First-principles data

compound; symmetry; system; method; isotropic ¹³C hyperfine coupling a [MHz]; axial ¹³C hyperfine coupling b (A∥ = a + 2b) [MHz]; net spin on the atom (in its Voronoi cell) [electrons]
α-quartz silicon(IV) oxide; #154; C_O–C_O complex, charge -1, spin 1/2, about C1 symmetry, nucleus: C with 1 C at 1.48 Å and 2 Si at 1.80 to 1.81 Å, part of the defect and with the most spin; PBEsol on HSE06 geometries; 11.9; 31.5; 0.359
C (carbon); #227; point defect Cl_C, charge +2, spin 1/2, about C3v symmetry, nucleus: C with 4 C at 1.52 to 1.54 Å, 3.67 Å from the atom with the most spin, mean of 3 alike; DD-PBE0 on HSE06 geometries; 10.7; 1.33; 0.010